Calculated properties

Ni(NH₂)Cl + NH₃ → Ni(NH₂)₂ + HCl (gas-phase protonolysis) / collision-limit rate theory on ωB97M-V//ωB97X-D3(BJ) (remark: this method missed its lab check on rates; no saddle was found, and the real rate may be far lower) / upper bound on log10(reaction probability per collision) at 100 °C (high-pressure limit): -15.3 / upper bound on log10(reaction probability per collision) at 200 °C (high-pressure limit): -12.1 / upper bound on log10(reaction probability per collision) at 300 °C (high-pressure limit): -10.1 / upper bound on log10(reaction probability per collision) at 400 °C (high-pressure limit): -8.6